[MACE-MPA-0 (machine-learned potential)] Al2Ti5V in R-3m: second-order elastic constant C44 = 36.47 GPa, Poisson's ratio νH in the Hill approximation = 0.351, vL (polycrystal) = 6.319 km/s, polycrystalline shear wave velocity = 3.030 km/s, θD^el = 404.9 K